With r²SCAN, we obtain for Ti4Cr2Ge3C3 (C2/c) a formation energy from the elements of -0.6 eV/atom.
With r²SCAN, we obtain for La3Zn4Sn4 (C2/m) an avg. Im ε_inter for λ from 800 to 2500 nm of 26.
With r²SCAN, we obtain for tetragonal YTiRh2 (P4/mmm) a formation energy from the elements of -0.8 eV/atom.
Calculations on monoclinic Y6ZnTe5 (C2/m) with HSE06 yield a calculated bandgap energy of 0.0 eV.
Calculations on orthorhombic Ca2MgBi2 (Cmc2_1) with r2SCAN+rVV10 yield an electron m* (∥ a) of 0.13 m0, an electron effective mass along the c axis of 0.83 m0 and a conduction-band effective mass along b of 0.90 m0.
Calculations on monoclinic Na2Ni2PtO6 (C2/m) with r2SCAN+U yield a splitting between the top valence band and the next same-spin band of 0.21 eV.
Calculations on orthorhombic Ba2GaSi (Amm2) with r²SCAN yield a gallium electric field gradient (Vzz) of 3.67 ×10²¹ V/m², a η of the EFG at Ga of 0.60, an abs(CQ) for Ga of 15.2 MHz, a highest pure quadrupole resonance frequency of gallium of 8.02 MHz, a silicon electric field gradient (Vzz) of -1.77 ×10²¹ V/m² and a η of the EFG at Si of 0.92.
Calculations on La2Mg15Ag2 (R-3m) with r²SCAN yield an atomic volume of 24 Å³/atom.
With r2SCAN shifted to the HSE06 gap, we obtain for SnNbF6 (C2/m) a refractive index at 589 nm at 27° to the c axis of 1.63, a refractive index along the b axis at 589 nm of 1.66 and a refractive index at 589 nm in a direction 57° from the a axis of 1.68.
With r2SCAN+U, we obtain for tetragonal Ba2Cu2AmNbO8 (P4/mmm) a shortest Nb–O bond length of 1.96 Å, a shortest Cu–O bond length of 1.99 Å, a shortest Am–O bond length of 2.47 Å and a shortest Ba–O bond length of 2.83 Å.
Calculations on orthorhombic Tl2U2O7 (Imma) with r²SCAN yield a mean Bader charge on thallium atoms of 0.82 e, a mean Bader charge on uranium atoms of 3.02 e and a mean Bader charge on oxygen atoms of -1.10 e.
Calculations on Rb3TeO4F (P-43m) with r²SCAN yield a ⟨V_Bader⟩(Rb) of 28.4 Å^3, a ⟨V_Bader⟩(Te) of 14.0 Å^3, a ⟨V_Bader⟩(O) of 21.0 Å^3 and a ⟨V_Bader⟩(F) of 19.8 Å^3.